tetragonal Cs4 H1 I1 Te1 (#107), (100) facet, film thickness 14.1 Å by WC → ionization potential 2.23 eV
Na2ThAg2Se4 (C2/m), (001) surface, 6.9 Å film by HSE06 hybrid DFT → ionization potential 4.29 eV